W(110) (clean surface), reaction Ru(cymene)(chd) → RuC16H20* + H* + H* (in which further bonds part too; Ru(cymene)(chd) = (1,3-cyclohexadiene)(p-cymene)ruthenium), 1.13 nm² supercell by RPBE//r2SCAN+rVV10 (remark: r2SCAN+rVV10 missed its lab check on barriers; from a constrained structure, not a true saddle) → apparent barrier (transition state vs. separated reactants) -0.09 eV
bare TiN(100) surface, reaction RuCp2 → C10H9Ru* + H* (by C-H scission, with the H going to the surface's N; RuCp2 = bis(cyclopentadienyl)ruthenium) at a full inhibitor layer of trimethoxy(propyl)silane (bound by Si(nPr)(OMe)3 → SiC5H13O2* + CH3O*; 1.7 per nm²), 1.78 nm² supercell by rev-vdW-DF2//r2SCAN+rVV10 (remark: not checked against measurements) → apparent barrier (transition state vs. separated reactants) 1.72 eV, ΔE‡ (from the adsorbed state) 2.09 eV, TS energy on the inhibited surface relative to that on the uninhibited surface, each at its best site 1.30 eV, energy change of reaction from isolated reactants to adsorbed products 1.53 eV